crystal & system & functional & harmonic vibrational frequency [cm-1] \\
\hline
4H-SiC & Sc-on-Si substitution neighboring O at an interstitial site, 4H polytype, charge 0, Cs symmetry, local vibrational mode: the highest of 2, mainly a stretch of C-O & RPBE at r2SCAN's lattice & 1208 \\